Computed values

- ordered Mo<sub>0.5</sub>W<sub>0.5</sub>Ir<sub>2</sub>In (space group P4/mmm, tetragonal): GGA-PBEsol volume 15.6 Å³/atom
- Sn<sub>2</sub>Mn<sub>2</sub>LaN (space group Cmmm, orthorhombic): GGA-PBEsol volume 17.5 Å³/atom
- AgNiCo<sub>8</sub> (space group P3m1, trigonal): PET-OMat-S (machine-learned potential) volume 11.6 Å³/atom
- BeMg2SeTe2 (space group Imm2): GGA-PBEsol volume 26.9 Å³/atom